First-principles data

| Compound | Case | Functional | Remark | Surface energy [J/m²] |
|---|---|---|---|---|
| the (112) surface of tetragonal (P42/nmc) Hf0.5Zr0.5O2 | indexed on the primitive cell, bare, lowest termination found | r2SCAN+rVV10 | not checked against measurements | 1.94 |
| (11-20) surface of wurtzite (P63mc) AlN | with water at a chemical potential of -1.0 eV from a free molecule's energy at 0 K, lowest termination found | r2SCAN+rVV10 | this method missed its lab check | -0.62 |
| (112) surface of tetragonal (P42/nmc) HfO2 | indexed on the primitive cell, with water at a chemical potential of -1.5 eV from a free molecule's energy at 0 K, lowest termination found | r2SCAN+rVV10 | this method missed its lab check | 1.56 |
| (-111) crystal face of the monoclinic P21/c polymorph of ZrO2 | bare, lowest termination found | r2SCAN+rVV10 | not checked against measurements | 1.36 |